DFT results

Task: estimate the GGA-PBEsol result for As substituting for S in 1T-LiTiS2 (space group P-3m1) (25% As).
Answer: cell parameter a 3.404 Å, unit-cell parameter c 6.346 Å, average of the 6 shortest interatomic distances from the doping site 2.614 Å and ΔV_atom/V_atom 3.633 %

Q: What does GGA-PBE give for a neutral nickel-on-platinum antisite defect (NiPt) in NiPtTe2 (space group R3m) (+1.5% biaxial strain in the (0001) plane, 28-atom supercell)?
A: The N(E) within ~0.4 eV of EF is 0.543 states/eV per atom.

Task: estimate the rev-vdW-DF2 result for GaAl3Sr (space group I-4m2).
Answer: N(E) within ~0.4 eV of EF 0.249 states/eV per atom

In the lab, CdS (P63mc) shows a band gap of 2.45 eV (wurtzite, direct).
Q: What does HSE give for wurtzite CdS (space group P63mc)?
A: The calculated max. energy gap near EF is 1.925 eV and the calculated electronic gap between occupied and empty levels is 1.925 eV.

As measured, undoped Mg2SiO4 (forsterite, Pnma) has a band gap of 8.4 eV (single crystal).
Q: What does HSE give for a neutral missing magnesium atom (VMg) in Mg2SiO4 (space group Fd-3m) (56-atom host supercell)?
A: The calculated max. energy gap near EF is 5.487 eV, the calculated electronic gap between occupied and empty levels is 0.000 eV, the net magnetic moment of the simulation cell (spin only) is 2 Bohr magnetons and the maximum site-projected spin moment is 0.223 Bohr magnetons.

Task: estimate the r²SCAN result for WLaB4 (space group Cmmm).
Answer: calculated energy gap 0.00 eV

Task: estimate the GGA-PBE result for the (100) ordered Ti0.5Zr0.5O2 surface (space group P-421m) (4.8 Å thick film).
Answer: VBM depth below vacuum 7.69 eV

Task: estimate the GGA-PBE result for the (010) ordered Ta0.5Nb0.5Al3 surface (space group C2/m) (3.9 Å thick film).
Answer: mean NN distance 2.659 Å, film thickness measured between the outermost atomic centers 2.041 Å and minimum distance between any two atoms 2.639 Å